tetragonal Ba2LuGaSnO3 (100) surface in P4/nmm | DFT (r2SCAN) | WF: 2.47 eV
pyrite-type platinum pernitride | DFT (r2SCAN) | calculated smallest direct band-gap energy Eg,dir: 1.94 eV
Cu3CdPd12S7 in R3m | DFT (r2SCAN) | enthalpy of formation: -0.34 eV atom⁻¹
tetragonal strontium peroxide (SrO2) in I4_1/acd | DFT (r2SCAN) | net magnetization: 0.00 μB/atom
monoclinic lead sesquioxide (Pb2O3) in P2_1/c | DFT (r2SCAN) | volumetric mass density: 8.66 g/cm3 | formation energy with respect to competing phases: 32 meV/atom | cohesive energy Ec: 3.91 eV atom⁻¹; vs measured: density 10.05 g/cm³ (monoclinic)
rhombohedral CaSn(SO4)3 in R3 | r2SCANh | volume: 14.6 Å^3/atom
triclinic Mo7Se8 in P-1 | DFT (r2SCAN) (remark: the magnetic order is undecided) | net magnetization: 0.14 μB/atom
orthorhombic Si2OTeF4 in Cmcm | r2SCAN+rVV10 | enthalpy of formation: -2.65 eV atom⁻¹
trigonal magnesium metagermanate (MgGeO3) in P-31c | DFT (r2SCAN) | modulus of rigidity: 91 GPa | modulus of elasticity: 232 GPa
orthorhombic Sr2La2Sc2O7S in Cmmm | DFT (r2SCAN) | volumetric mass density: 5.06 g/cm3 | formation energy with respect to competing phases: 52 meV/atom | cohesive energy Ec: 6.49 eV atom⁻¹
monoclinic Mg2Au3TaO6 in C2/m | hybrid DFT (HSE06) | calculated smallest direct band-gap energy Eg,dir: 2.11 eV
Sr2AgAsI2 in P63/mmc | r2SCANh | net magnetization: 0.00 μB/atom
tetragonal RhAu2Al2 in I4/mmm | DFT (r2SCAN) | modulus of rigidity: 38 GPa | modulus of elasticity: 107 GPa
monoclinic MgTlAs in P2_1/m | DFT (r2SCAN) | enthalpy of formation: -0.43 eV atom⁻¹
ZrTiSn2O6 in R3 | DD-r2SCANH with spin-orbit coupling | calculated energy band gap: 3.02 eV
trigonal Mg3Nb6O11 in P-3m1 | G₀W₀@r2SCAN | calculated Eg^G₀W₀: 1.20 eV